Computed values

With one-shot HSE06 on r2SCAN+rVV10 orbitals and geometries, we obtain for a freestanding nanosheet of polar Pmn2_1-phase HfO2 with (101) faces and 6 cation layers (indexed on a 3.4 × 5.1 × 3.8 Å cell, with 1 × (OH⁻ added on the positive face and H⁺ added on the negative face) per 26 Å² cell, faces named by its polarization as cut) (remark: not checked against measurements; the film left that phase as it relaxed, and what it became depends on the search; rough, as the bare film leaves this phase) a H2O adsorption energy per pair of charges placed on the faces, relative to the clean slab (negative if exothermic) of 0.510 eV.